Simulation summary

Within SevenNet-0 (machine-learned potential), SnSrRb₂Te₄ (I-42m, #121) is found to have a lowest zone-centre optic mode frequency (negative when imaginary) of 38.12 cm⁻¹.

ScPtGaAl (Cmc21) was studied in MACE-MPA-0 (machine-learned potential), where its lowest zone-centre optic mode frequency (negative when imaginary) equals 80.80 cm⁻¹.

Within WC, Y2NiP (Amm2) is found to have a lowest zone-centre optic mode frequency (negative when imaginary) of 131.5 cm⁻¹.

Within MACE-MPA-0 (machine-learned potential), Ga₂Co₂Y (P4/nmm, #129) is found to have a lowest zone-centre optic mode frequency (negative when imaginary) of 51.86 cm⁻¹.

Ni₄Co₂Zr (I4/mmm, #139) was studied in DFT (PBEsol), where its lowest zone-centre optic mode frequency (negative when imaginary) equals 133.9 cm⁻¹.

Within DFT (PBEsol), Zr₇Hf₂ (P-62m, #189) is found to have a lowest zone-centre optic mode frequency (negative when imaginary) of 49.64 cm⁻¹.

Within DFT (PBEsol), PbGaIO₆ (P312, #149) is found to have a lowest zone-centre optic mode frequency (negative when imaginary) of 80.33 cm⁻¹.

AgAuSr (Pnma, #62) was studied in PET-OMat-S (machine-learned potential), where its lowest zone-centre optic mode frequency (negative when imaginary) equals 31.42 cm⁻¹.

Within DFT (PBEsol), Mg3RhCu2 (P-3m1) is found to have a lowest zone-centre optic mode frequency (negative when imaginary) of 91.58 cm⁻¹.

Mg₂GeO₄ (Pbam, #55) was studied in DFT (PBEsol), where its lowest zone-centre optic mode frequency (negative when imaginary) equals 107.5 cm⁻¹.

Within DFT (LDA), Ni3GeTe2 (P63/mmc) is found to have a lowest zone-centre optic mode frequency (negative when imaginary) of 24.12 cm⁻¹.

Within DFT (PBEsol), Cs2TlCl5 (I4mm) is found to have a lowest zone-centre optic mode frequency (negative when imaginary) of 20.27 cm⁻¹.